We ran TASK on C6H6S6 (space group P21/c) (at 4.5 GPa) (remark: doubtful) and found that its directionally averaged hole effective mass (harmonic mean) is 3.733 m_e.
We ran TASK on MgAu2SiTe4 (space group I-42m) and found that its directionally averaged hole effective mass (harmonic mean) is 0.197 m_e.
We ran mBJ on Ba2BiNbO6 (space group R3) and found that its directionally averaged hole effective mass (harmonic mean) is 2.232 m_e.
When AgIn4I5 (space group R-3m) is calculated with PBEsol, the directionally averaged hole effective mass (harmonic mean) is 0.266 m_e, the Voigt–Reuss–Hill shear modulus is 5.58 GPa, the polycrystalline Young's modulus (Hill) is 15.44 GPa, the elastic constant C11 is 26.14 GPa and the elastic constant C12 is 18.95 GPa.
When GaAlSb2 (space group Pmm2) is calculated with LDA, the directionally averaged hole effective mass (harmonic mean) is 0.088 m_e.
We ran r2SCAN on Cd2TaN3 (space group C2/m) (uniaxial [100] strain of +0.8%) (remark: doubtful) and found that its directionally averaged hole effective mass (harmonic mean) is 0.604 m_e.
When RbKLiAs (space group P21/m) is calculated with PBEsol (remark: doubtful), the directionally averaged hole effective mass (harmonic mean) is 3.301 m_e.
We ran r²SCAN+D3(BJ)-ATM on C3H5N9 (space group P-1) (under 3 GPa pressure) (remark: doubtful) and found that its directionally averaged hole effective mass (harmonic mean) is 4.426 m_e.
When C5H12Cl2N4OZn (space group P-1) (under 1.5 GPa pressure) is calculated with r²SCAN+D3(BJ) (remark: doubtful: two programs disagree under rVV10), the directionally averaged hole effective mass (harmonic mean) is 4.612 m_e.
We ran r²SCAN+rVV10 on C6H8Cl2N2Ni (space group P2/c) (remark: doubtful) and found that its directionally averaged hole effective mass (harmonic mean) is 2.581 m_e.
When AuVF6 (space group R-3) is calculated with TM (remark: doubtful), the directionally averaged hole effective mass (harmonic mean) is 1.461 m_e.
When Na3AlF6 (space group I4/mmm) (under 20 GPa pressure) is calculated with PBEsol (remark: doubtful), the directionally averaged hole effective mass (harmonic mean) is 5.139 m_e.
When Cs3AuGe4 (space group Pmmn) (uniaxial [010] strain of -1.5%, laterally clamped) is calculated with r2SCAN (remark: doubtful), the directionally averaged hole effective mass (harmonic mean) is 0.460 m_e.
We ran LDA on C10H6F6N2O2 (space group P-1) (under 2 GPa pressure) and found that its directionally averaged hole effective mass (harmonic mean) is 3.282 m_e.
When BaZrHf2O7 (space group C2) is calculated with LDA (remark: doubtful), the directionally averaged hole effective mass (harmonic mean) is 2.121 m_e.
When BaAl2ZrO6 (space group P2_1/c) (under 2.5 GPa pressure) is calculated with r²SCAN+rVV10, the directionally averaged hole effective mass (harmonic mean) is 1.490 m_e.
When InGa7Se7S (space group P3m1) (under 4.5 GPa pressure) is calculated with PBEsol+D3, the directionally averaged hole effective mass (harmonic mean) is 0.213 m_e.
We ran r2SCAN on ThZrTiO6 (space group Cm) (uniaxial [100] strain of -0.8%) and found that its directionally averaged hole effective mass (harmonic mean) is 1.573 m_e, its E_strain is 0.398 meV per atom and its uniaxial stress (tension positive) is -1.184 GPa.
We ran LDA on ZrMo2O8 (space group P-3m1) (under 4.5 GPa pressure) and found that its directionally averaged hole effective mass (harmonic mean) is 2.174 m_e.
We ran PBEsol on NaKMg2BiSb (space group Aem2) (remark: doubtful) and found that its directionally averaged hole effective mass (harmonic mean) is 0.183 m_e.
We ran r2SCAN on AgPO3 (space group R-3) (at the lattice parameters of AgVO3) (remark: doubtful) and found that its directionally averaged hole effective mass (harmonic mean) is 1.535 m_e.
When Cd2HgZnS4 (space group Pm) (+1.5% isotropic strain within the (001) plane) is calculated with GLLB-SC, the directionally averaged hole effective mass (harmonic mean) is 0.387 m_e.
When fcc Ar (space group Fm-3m) is calculated with LDA (remark: doubtful), the directionally averaged hole effective mass (harmonic mean) is 3.368 m_e.
When Sr2ZrTiO6 (space group P4/mmm) (at the lattice parameters of Ca2ZrTiO6) is calculated with revTPSS (remark: doubtful), the directionally averaged hole effective mass (harmonic mean) is 1.221 m_e.
When Ca4MgSe5 (space group R-3m) is calculated with PBEsol, the directionally averaged hole effective mass (harmonic mean) is 0.416 m_e.
When SiCl3 (space group R-3) (-2.4% biaxial strain in the (0001) plane) is calculated with rev-vdW-DF2 (remark: doubtful), the directionally averaged hole effective mass (harmonic mean) is 2.291 m_e.
We ran HSE06+D3 on CI3F3Ge (space group C2/m) (remark: doubtful) and found that its directionally averaged hole effective mass (harmonic mean) is 1.766 m_e.
When gamma-TeO2 (uniaxial [001] strain of +1%) is calculated with r2SCAN, the directionally averaged hole effective mass (harmonic mean) is 3.748 m_e, the median photon energy hν for optical transitions is 6.880 eV, the E_strain is 0.103 meV per atom and the uniaxial stress (tension positive) is 0.363 GPa.
We ran PBEsol on Zn4SSe2Te (space group C222) and found that its directionally averaged hole effective mass (harmonic mean) is 0.256 m_e.
When InO (space group P4_12_12) is calculated with PBEsol, the directionally averaged hole effective mass (harmonic mean) is 5.928 m_e, the Voigt–Reuss–Hill shear modulus is 17.47 GPa, the polycrystalline Young's modulus (Hill) is 47.74 GPa, the elastic constant C11 is 61.36 GPa and the elastic constant C12 is 50.61 GPa.
We ran HLE16 on Sc2GeSe4 (space group C2/m) and found that its directionally averaged hole effective mass (harmonic mean) is 0.752 m_e.
When Kr (space group Fm-3m) (under 6 GPa pressure) is calculated with HSE06+D3 (remark: doubtful), the directionally averaged hole effective mass (harmonic mean) is 1.032 m_e.